Simulation summary

Crystal  Space group  System  Theory  Remark  Total magnetic moment per cell [Bohr magnetons]  Highest spin magnetic moment among all atomic sites [Bohr magnetons]
NbS2I2  -  Te dopant on an I site in a sheet, 25% Te doping  MS2  -  1  0.295
trigonal Hf2S3Se  #156  neutral Se vacancy defect, simulation box of 24 atoms  SCAN  doubtful: the moment doesn't fit the electron count, so bands are partly filled on this k-mesh  1.153  0.166
monoclinic SnSi2O6  #5  Ga dopant on a Sn site, 1 in every 4 substituted  PBEsol+D3(BJ)  -  1  0.147
Na4Cl3Br  Immm  Se substituting for Cl (site 1 of 2), under -0.75% of biaxial strain in the (100) plane, 16.7% Se  PBEsol  doubtful  1  0.761